PBE0-D3(BJ)//ωB97X-D3(BJ) gives the gas-phase silylation GeCl4 + SiH2Cl2 → GeCl3SiHCl2 + HCl (remark: not checked against measurements) a reaction enthalpy at 298 K of 36.5 kJ/mol.
PBE0-D3(BJ) gives the gas-phase reaction AlH2(EtCp) → AlH2(cyclo[C(CH2)CHCHCHCH]) + CH3 (remark: not checked against measurements) a reaction enthalpy at 298 K of 311.4 kJ/mol and a reaction entropy at 298 K and 1 bar of 160 J/(mol K).
ωB97M(2)//PBE0-D3(BJ) gives the gas-phase reaction Ni(dmap)2 → Ni(dmap) + dmap (dmap: 1-dimethylamino-2-propoxide) (remark: not checked against measurements; a ground state's spin is unsure) a reaction enthalpy at 298 K of 473.1 kJ/mol.
ωB97M-V//PBE0-D3(BJ) predicts that the gas-phase reaction Mo(NEtMe)6 + NH3 → Mo(NH2)(NEtMe)5 + HNEtMe (remark: not checked against measurements) has a reaction enthalpy at 298 K of 1.0 kJ/mol, a Gibbs energy of reaction at 298 K and 1 bar of -15 kJ/mol, a Gibbs energy of reaction at 500 K and 1 bar of -26 kJ/mol and a Gibbs energy of reaction at 700 K and 1 bar of -37 kJ/mol.
r2SCAN-D4//PBE0-D3(BJ) predicts that the gas-phase reaction AlMe2(NEtMe) → AlMe2(NHMe) + C2H4 (remark: not checked against measurements) has a reaction enthalpy at 298 K of 80.4 kJ/mol.
PW6B95-D3(BJ)//ωB97X-D3(BJ) gives the homogeneous gas reaction SiH₃N(CH₃)₂ + NH₂ → SiH₂N(CH₃)₂ + NH₃ (abstraction route) a reaction enthalpy at 298 K of -80.1 kJ/mol.
PBE0-D3(BJ) gives the gas-phase reaction IrF6 + H2 → IrHF5 + HF (remark: not checked against measurements) a reaction enthalpy at 298 K of -24.3 kJ/mol and a reaction entropy at 298 K and 1 bar of 52 J/(mol K).
PW6B95-D3(BJ)//ωB97X-D3(BJ) predicts that the gas-phase ligand exchange ScCp3 + AlH3 → ScHCp2 + AlH2Cp (remark: not checked against measurements) has a reaction enthalpy at 298 K of 33.9 kJ/mol.
CCSD(T)//PBE0-D3(BJ) gives the gas-phase reaction AlMe2(NiPr2) → AlMe2(NHiPr) + propene (remark: not checked against measurements) a reaction enthalpy at 298 K of 56.7 kJ/mol.
r2SCAN-D4//ωB97X-D3(BJ) gives the gas-phase ligand exchange Al(CH3CH(CH3)O)(CH3)2 + Zn(C2H5)2 → Al(CH3CH(CH3)O)(C2H5)(CH3) + Zn(C2H5)(CH3) (remark: not checked against measurements) a reaction enthalpy at 298 K of -0.9 kJ/mol.
PBE0-D3(BJ)//ωB97X-D3(BJ) predicts that the ligand-exchange pathway from Hf(CH₃O)₄ + AlH₃ to HfH(CH₃O)₃ + AlH₂(CH₃O) in the gas phase (remark: not checked against measurements) has a reaction enthalpy at 298 K of 23.5 kJ/mol.
PBE0-D3(BJ)//ωB97X-D3(BJ) predicts that the gas-phase reaction Si(CH3)3(NHSi(CH3)3) + SiH(OSiH3)3 → Si(CH3)3(Si(OSiH3)3) + Si(CH3)3(NH2) (second reactant: a molecular model of a hydride; surface modeled: silica) (remark: not checked against measurements) has a reaction enthalpy at 298 K of 70.8 kJ/mol.
r2SCAN-D4//PBE0-D3(BJ) predicts that the gas-phase reaction MoHF5 → MoF4 + HF (remark: not checked against measurements) has a reaction enthalpy at 298 K of 12.2 kJ/mol.
PW6B95-D3(BJ)//ωB97X-D3(BJ) predicts that the gas-phase abstraction Al(C2H5)3 + OH → Al(C2H4)(C2H5)2 + H2O has a reaction enthalpy at 298 K of -138.3 kJ/mol.
PBE0-D3(BJ) predicts that the gas-phase reaction SiHCl3 → SiCl3 + H (remark: not checked against measurements) has a reaction enthalpy at 298 K of 363.9 kJ/mol and a reaction entropy at 298 K and 1 bar of 120 J/(mol K).
ωB97M-V//PBE0-D3(BJ) gives the gas-phase reaction PMe3 + HF → PMe2F + CH4 a reaction enthalpy at 298 K of -68.7 kJ/mol, a Gibbs energy of reaction at 298 K and 1 bar of -72 kJ/mol, a Gibbs energy of reaction at 500 K and 1 bar of -73 kJ/mol and a Gibbs energy of reaction at 700 K and 1 bar of -74 kJ/mol.